| Crystal | System | Method | Displacement angle θ relative to ⟨100⟩ (defect Mg) [°] |
|---|---|---|---|
| GaAs | Mg substitutional on Ga paired with a Li interstitial defect, charge 0, C2v symmetry, local vibrational mode: the 5th highest of 6, shared by the defect's Mg and Li | r²SCAN | 1 |